{"formula": "TiRh3/c-BN(110) interface", "xc": "r²SCAN", "interface energy [J/m2]": 3.13}
{"formula": "CoHf/a-HfO2 gate stack", "xc": "r2SCAN with HSE06 band edges", "remark": "a learned potential made the glass; doubtful", "p-type Schottky barrier height [eV]": 4.214}
{"formula": "1L GaTe/Ta(110)", "xc": "r2SCAN+rVV10 with HSE06 band edges", "remark": "the sheet didn't stay whole; this method failed a lab check: a barrier's change between two contacts, against spectra", "n-type Schottky barrier height [eV]": 0.864, "p-type Schottky barrier height [eV]": 1.259}
{"formula": "Fm-3m Au(111) on P63/mmc WS2(0001)", "xc": "r2SCAN+rVV10 with HSE06 band edges", "remark": "this method failed a lab check: a barrier's change between two metals on one substrate", "n-type Schottky barrier height [eV]": 0.80, "p-type Schottky barrier height [eV]": 0.70}